Calculated properties

LaZnGa intermetallic (space group Imm2, #44) by HSE06 hybrid DFT → theoretical E_g 0.0 eV
Cu3AsSe4 (space group I-42m), +1.6% uniaxial strain along [001] by GGA-PBEsol → theoretical E_g 0.0 eV; vs measured: unstrained Cu3AsSe4 (I-42m): band gap = 0.88 eV (298 K)
C3Ge2Si3 (space group P3m1, #156), +4.5% shear strain between [11-20] and [1-100] by MS-PBEl → theoretical E_g 0.0 eV
Zr2PdAl3 intermetallic (space group R-3m, #166), +3% uniaxial strain along [1-100] by GGA-PBEsol → theoretical E_g 0.0 eV
CdSnN2 (cadmium tin nitride) (space group R-3m, #166) by r2SCAN+SOC → theoretical E_g 0.3 eV
Ga2In2N3Sb (space group R3m, #160) by HSE06 hybrid DFT → theoretical E_g 0.0 eV
Sc2InYN4 (scandium indium yttrium nitride) (space group Cmmm, #65) by r2SCAN meta-GGA → theoretical E_g 1.2 eV
Ti2RhAl3 intermetallic (space group P3m1, #156) by GGA-PBEsol → theoretical E_g 0.0 eV
Li2LaScTe4 (lithium lanthanum scandium telluride) (space group P2/m, #10), on the lattice of Li2LaYTe4 by mTASK → theoretical E_g 2.1 eV
Al3PAsSb (space group Cm), at 1 GPa by TASK → theoretical E_g 1.7 eV
La4Pd3O8 (lanthanum palladium oxide) (space group I4/mmm, #139), +1.6% biaxial strain in the (001) plane, other dimensions held by r2SCAN meta-GGA → theoretical E_g 0.0 eV
ZnS (space group R3m), +1.5% biaxial strain in the (0001) plane by HSE06 hybrid DFT → theoretical E_g 3.2 eV; vs measured: unstrained ZnS (β, F-43m): band gap = 3.6 eV (0 K)
zinc-blende aluminum antimonide, -2.4% biaxial strain in the (001) plane by HLE17 → theoretical E_g 1.7 eV; vs measured: unstrained AlSb (F-43m): band gap = 1.6 eV (300 K)
F6GePd (space group R-3m, #166) by r2SCAN meta-GGA (remark: doubtful: it relaxed to a cell whose proportions differ from the given one's by over 8%) → theoretical E_g 1.5 eV
Cd2SeTe (space group R3m, #160), -1% uniaxial strain along [0001] by HSE06 hybrid DFT → theoretical E_g 1.1 eV
3C-SiC (space group F-43m), +1.5% biaxial strain in the (111) plane by r2SCAN meta-GGA → theoretical E_g 1.6 eV; vs measured: unstrained SiC (3C, F-43m): band gap = 2.36 eV (298 K)